## (110)-oriented ordered Hf0.6Zr0.4C surface [I4/mmm], 4.6 Å film
HISS results
mean density of states in a window of roughly ±0.2 eV centred on E_F: 0.047 states/eV per atom

## RuIn3, (100) thin film, about 10 Å thick, with Al for the outermost In
DFT (r2SCAN) results
mean density of states in a window of roughly ±0.2 eV centred on E_F: 0.371 states/eV per atom

## SnGe3 [Imm2]
DFT (r2SCAN) results
mean density of states in a window of roughly ±0.2 eV centred on E_F: 0.031 states/eV per atom

## (0001)-oriented VAu3 surface [P6_3/mmc], 9.2 Å film
DFT (PBEsol) results
remark: not the ground state
mean density of states in a window of roughly ±0.2 eV centred on E_F: 1.124 states/eV per atom
DOS spin polarization near E_F: 65.38 %
largest local spin magnetic moment μ_spin: 2.365 Bohr magnetons

## (100)-oriented BaMgPtGe2 surface [I-4m2], 4.4 Å film
DFT (PBEsol) results
remark: doubtful
mean density of states in a window of roughly ±0.2 eV centred on E_F: 0.520 states/eV per atom

## (010)-oriented YbPd2Si surface [Pnma], 10.3 Å film
HISS results
mean density of states in a window of roughly ±0.2 eV centred on E_F: 0.360 states/eV per atom

## (001)-oriented Y2Zr2N3 surface [C2/m], 5.5 Å film
DFT (LDA) results
mean density of states in a window of roughly ±0.2 eV centred on E_F: 1.002 states/eV per atom

## (001)-oriented LaNiSnSi surface [Cmcm], 4.3 Å film
DFT (r2SCAN) results
mean density of states in a window of roughly ±0.2 eV centred on E_F: 0.943 states/eV per atom